Calculated properties

O1 Zn1, sulfur–lithium complex (S_O–Li_Zn), charge 0, spin 1/2, about Cs symmetry, nucleus: Zn with 3 O at 1.94 to 1.95 Å and 1 S at 2.28 Å, 2.28 Å from the atom with the most spin, mean of 2 alike | DD-PBE0 on HSE06 geometries (remark: this charge is never the stable one; the isotropic part lacks core polarization) | isotropic ⁶⁷Zn hyperfine coupling a -13.7 MHz | axial ⁶⁷Zn hyperfine coupling b (A∥ = a + 2b) -1.71 MHz